Simulation summary

When HfS<sub>3</sub>Se<sub>3</sub>TiZr (No. 146) is calculated with CAM-B3LYP (remark: doubtful: it includes the strain energy of another functional's geometry), the mixing energy relative to Zr<sub>2</sub>TiS<sub>3</sub>Se<sub>3</sub> and Hf<sub>2</sub>TiS<sub>3</sub>Se<sub>3</sub> in the R3 structure is 0.082 meV per atom.